Simulation summary

Q: What does LDA give for HfZrSi2 (P21/m) ((001) biaxial strain, ε = +1%)?
A: The electronic DOS in a window of about ±0.2 eV centered on the Fermi energy is 0.247 states/eV per atom.